## ScHfAu4 [C2/m], (010) surface, 7.0 Å film
hybrid DFT (HSE06) results
remark: doubtful: it includes the strain energy of another functional's geometry
surface energy: 1.90 J/m2

## orthorhombic Co2N(100) surface [#58], film thickness 8.4 Å
hybrid DFT (HSE06) results
remark: doubtful: it includes the strain energy of another functional's geometry
surface energy: 2.13 J/m2

## tetragonal AuPb3(101) surface [#121], film thickness 8.0 Å
hybrid DFT (HSE06) results
remark: doubtful: it includes the strain energy of another functional's geometry
surface energy: 0.39 J/m2

## La5Ga4Al [P4/mmm], (101) surface, 10.9 Å film
hybrid DFT (HSE06) results
remark: doubtful: it includes the strain energy of another functional's geometry
surface energy: 1.15 J/m2

## tetragonal Pd2Si2Sr(100) surface [#139], film thickness 8.5 Å
DFT (r2SCAN) results
surface energy: 1.09 J/m2

## GdRuSi [P4/nmm], (100) surface, 8.3 Å film
DFT (PBEsol) results
surface energy: 1.74 J/m2

## La4CuZn [P4/mmm], (110) surface, 7.9 Å film
WC results
remark: doubtful: it includes the strain energy of another functional's geometry
surface energy: 0.95 J/m2

## monoclinic CoNiTe4(010) surface [#12], film thickness 7.7 Å
AM05 results
remark: doubtful: it includes the strain energy of another functional's geometry
surface energy: 0.82 J/m2